Computed values

Formula & System & Method & Remark & Result \\
\hline
CH3CH2OH* → CH3CH2O* + H* on Rh(111) already carrying 6.0 × 10¹⁴ Cl adatoms/cm² & supercell area of 1.01 nm² & rev-vdW-DF2 & not checked against measurements & reaction energy at infinite separation of the adsorbed species 0.41 eV \\
MoBr_ads → Mo_ads + Br_ads on tetragonal-phase MoSi2(112), Si-terminated & - & RPBE//rev-vdW-DF2 & this method puts whole depositions too far uphill & reaction energy at infinite separation of the adsorbed species 0.68 eV \\
a-Ta2O5 (4.7 OH/nm²) & reaction [C2H3O2]* + Ru(tmm)(CO)3 → [C2H3O2]Ru(tmm)(CO)2* + CO (Ru(tmm)(CO)3 = tricarbonyl(trimethylenemethane)ruthenium) at a full inhibitor layer of acetic acid (bound by AcOH + OH* → C2H3O2* + H2O; 3.9 per nm²), surface cell area 1.27 nm² & HSE06-D3(BJ)//r2SCAN+rVV10 & not checked against measurements; one patch of a glass that a learned potential made; the slab has a lower form & reaction energy before product desorption, relative to the separated reactants 0.36 eV; net reaction energy with reactants and products at infinite separation 0.67 eV \\
the reaction cyclo[CCCH2CH2CHCHCH2CH]* + O* → cyclo[CCCH2CH2CCHCH2CH]* + OH* on Ru(0001) & - & optB88-vdW//rev-vdW-DF2 & not checked against measurements & reaction energy at infinite separation of the adsorbed species 0.59 eV \\
amorphous Al2O3 with an areal fluorine density of 7.2 atoms/nm² & etch step *AlF2 + *O + HF(g) + H2O(g) → *AlF2-F + *O-H + H2O(g) (HF splitting its H-F bond over AlF2 and O, with H2O as the proton's relay), starting bonds around the site's Al atom, in Å: r(Al–F) = 1.65 and 1.72, r(Al–O) = 1.79 and 1.82, lateral cell area 1.11 nm² & rev-vdW-DF2//r2SCAN+rVV10 & not checked against measurements; one patch of a glass that a learned potential made; one site of one small amorphous model; other bonds change too; the surface is metastable, as it has a lower form & reaction energy ΔE_r (free reactants → free products) -0.59 eV; energy of reaction for the most favourable site examined, with reactants and products at infinite separation -1.85 eV; final-state energy relative to the separated reactants (products still adsorbed) -1.56 eV \\
CH3NH(ads) → CH3N(ads) + H(ads) on Al3Sc(111) with mixed Al/Sc termination & - & optB88-vdW//rev-vdW-DF2 & not checked against measurements & reaction energy at infinite separation of the adsorbed species -0.77 eV \\
stepped silicon (001)-(2×1) surface, rebonded SB edge structure, all other surface sites capped by H & reaction Si2H5* + H* → SiH2* + SiH4(g) (elimination from an adsorbed fragment; the group's SiH3 leaves with the other site's H) at two neighbouring rebonded atoms at a step's foot (Si-Si2H5 and Si-H), 4.73 nm² supercell & HSE06-D3(BJ)//r2SCAN+rVV10 & not checked against measurements & energy of reaction to the separated products 1.38 eV; reaction energy ΔE before by-product desorption, products adsorbed 1.05 eV; energy cost of desorbing the gaseous product from the surface 0.33 eV \\
Hf(NH)Br2(ads) → Hf(NH)Br(ads) + Br(ads) on HfN(100) with mixed Hf/N termination & - & RPBE//rev-vdW-DF2 & this method puts whole depositions too far uphill; the program warned about an electronic state & reaction energy at infinite separation of the adsorbed species -0.21 eV \\
methyl-terminated amorphous SiO2 with residual OH (2.8 Si-CH3 and 1.4 OH per nm²), a model of SiOCH & reaction OH* + FC6H4NH2 → C6H5FN* + H2O, surface cell area 1.45 nm² & rev-vdW-DF2//r2SCAN+rVV10 & not checked against measurements; one patch of a glass that a learned potential made; the slab may have a lower form & reaction energy before product desorption, relative to the separated reactants -0.17 eV; net reaction energy with reactants and products at infinite separation 0.20 eV; reaction energy for desorption of the gaseous product 0.37 eV \\
*CF2O → *CF2 + *O over Co(0001) & - & RPBE//rev-vdW-DF2 & not checked against measurements & reaction energy at infinite separation of the adsorbed species -0.23 eV \\
breakup of surface-bound SiFI into surface-bound SiI and F fragments on (021)-oriented, Si-terminated C49 TiSi2 (crystal axes chosen so that a < c < b) & - & RPBE//rev-vdW-DF2 & not checked against measurements & reaction energy at infinite separation of the adsorbed species -0.17 eV \\
CH2CCH* → CH2* + CHC* reaction on silicon-terminated IrSi(011) (axes b < a < c) & - & optB88-vdW//rev-vdW-DF2 & not checked against measurements & reaction energy at infinite separation of the adsorbed species 0.43 eV \\
SiH3I* → SiH3* + I* step on the Ni-terminated δ-Ni2Si(100) slab (axes b < a < c) & - & r2SCAN+rVV10//rev-vdW-DF2 & not checked against measurements & reaction energy at infinite separation of the adsorbed species -1.03 eV \\
C2H4(ads) → CH2CH(ads) + H(ads) on NiAl(110) with mixed Al/Ni termination & - & r2SCAN+rVV10//rev-vdW-DF2 & not checked against measurements & reaction energy at infinite separation of the adsorbed species 0.06 eV \\
a-HfO2 (6.7 OH/nm²) & reaction O-[C5H13O2Si]* + Hf(OtBu)4 → O-Hf(OtBu)3* + [C5H13O2Si]OtBu* (Hf(OtBu)4 = tetrakis(tert-butoxo)hafnium) at a full inhibitor layer of trimethoxy(propyl)silane (bound by Si(nPr)(OMe)3 + H* → SiC5H13O2* + CH4O; 2.5 per nm²), less one molecule per cell,, surface cell area 1.19 nm² & r2SCAN+rVV10 & not checked against measurements; one patch of a glass that a learned potential made & reaction energy before product desorption, relative to the separated reactants 0.33 eV \\
C2H2(ads) → CHC(ads) + H(ads) on IrAl(110) with mixed Al/Ir termination & - & rev-vdW-DF2 & not checked against measurements & reaction energy at infinite separation of the adsorbed species 0.52 eV \\
decomposition of adsorbed cyclo[CH2CH2CH2CH2CH2] to adsorbed cyclo[CH2CH2CH2CH2CH] and adsorbed H on Si-terminated PtSi(011) (cell axes b < a < c) & - & rev-vdW-DF2 & not checked against measurements & reaction energy at infinite separation of the adsorbed species -1.10 eV \\
the reaction SiH2OH* → SiH2* + OH* on W(110) & - & RPBE//rev-vdW-DF2 & not checked against measurements & reaction energy at infinite separation of the adsorbed species 0.06 eV \\
loss of the (CH3)3CN ligand from adsorbed Mo((CH3)3CN)Cl2, giving MoCl2* + (CH3)3CN*, on Mo(110) & - & rev-vdW-DF2 & this method puts whole depositions too far uphill; a bond is so stretched that an adsorbate may be little more than its pieces & reaction energy at infinite separation of the adsorbed species -0.88 eV \\
the reaction P2* → 2 P* on Al-terminated RuAl(100) & - & rev-vdW-DF2 & not checked against measurements & reaction energy at infinite separation of the adsorbed species -1.13 eV \\
amorphous TiO2 with 4.1 OH per nm² & reaction O-H* + HfCl4 → O-HfCl3* + HCl at a full inhibitor layer of trimethoxy(propyl)silane (bound by Si(nPr)(OMe)3 + H* → SiC5H13O2* + CH4O; 2.0 per nm²), 1.46 nm² cell & rev-vdW-DF2//r2SCAN+rVV10 & not checked against measurements; one patch of a glass that a learned potential made & net reaction energy with reactants and products at infinite separation -0.84 eV \\
otherwise clean Si(001)-2×1 & reaction SiH2* → SiH* + H* (decomposition of an adsorbed fragment; the group's H moves to a surface Si atom that is two bonds from its site) bridging the two atoms of one dimer (Si and Ge), 2.36 nm² cell & RPBE//r2SCAN+rVV10 & not checked against measurements; the path was followed in a higher electronic state & reaction energy 0.14 eV \\
the reaction NH2* → NH* + H* on Si-terminated TiSi(210) (axes b < c < a) & - & RPBE//rev-vdW-DF2 & not checked against measurements & reaction energy at infinite separation of the adsorbed species -0.22 eV \\
CH3CO(ads) → CH3C(ads) + O(ads) on NiSi(111) with mixed Ni/Si termination & - & RPBE//rev-vdW-DF2 & not checked against measurements & reaction energy at infinite separation of the adsorbed species -0.65 eV \\
cleavage of chlorine from surface-bound SiCl2N(CH3)2, with SiClN(CH3)2 and Cl both staying adsorbed, on Mo3Si(110) terminated by silicon & - & optB88-vdW//rev-vdW-DF2 & not checked against measurements & reaction energy at infinite separation of the adsorbed species 0.06 eV \\
dissociation of adsorbed Al(N(CH3)2)2Cl into adsorbed Al(N(CH3)2)Cl and N(CH3)2 on Al-terminated Al3Ti(110) & - & r2SCAN+rVV10//rev-vdW-DF2 & this method puts whole depositions too far uphill & reaction energy at infinite separation of the adsorbed species 0.05 eV \\
breakdown of SiCl2(CH3)2 already adsorbed on iridium (111) into SiCl2CH3* and CH3* & - & optB88-vdW//rev-vdW-DF2 & not checked against measurements & reaction energy at infinite separation of the adsorbed species -1.00 eV \\
*CH3CHOH → *CH2CHOH + *H over Ni(111) & - & optB88-vdW//rev-vdW-DF2 & not checked against measurements & reaction energy at infinite separation of the adsorbed species -0.14 eV \\
Re(0001) with a terrace Br coverage of 3.8 nm⁻² & etch step *ReBr2 + *Br → ReBr3(g) (the Re is an adatom, and takes Br from the terrace), 1.05 nm² supercell & r2SCAN+rVV10 & not checked against measurements; other bonds change too & E_rxn to the adsorbed product state 0.90 eV \\
the reaction NH* → H* + N* on Cu(111) & - & RPBE//rev-vdW-DF2 & not checked against measurements & reaction energy at infinite separation of the adsorbed species 1.27 eV \\
glassy Si2N2O & reaction Si-N + HF → Si-F + H-N of one molecule with one Si-N bond, at one Si–N bond (1.73 Å) chosen for its low-lying transition state, where the attacked Si has 3 O and 1 N neighbors and the leaving N has 3 Si, at 116° and 123° to the bond & PBE0-D3(BJ) on r2SCAN+rVV10 geometries & the same calculation in r2SCAN+rVV10 missed its lab check on reaction energies; a learned potential made the glass; the attacked bond doesn't fully break & product-state energy with the free molecule plus empty glass as the zero of energy (negative = more stable) -0.35 eV \\
a-InGaZnO4 (6.9 OH/nm²) & reaction O-H* + HfCl4 → O-HfCl3* + HCl at a full inhibitor layer of (dimethylamino)trimethylsilane (bound by SiMe3(NMe2) + H* → SiC3H9* + C2H7N; 3.4 per nm²), surface cell area 1.16 nm² & rev-vdW-DF2//r2SCAN+rVV10 & not checked against measurements; a product has no bond to the surface, and might desorb; a surface atom is drawn up, over an unknown barrier; one patch of a glass that a learned potential made; the slab has a lower form & net reaction energy with reactants and products at infinite separation 0.88 eV \\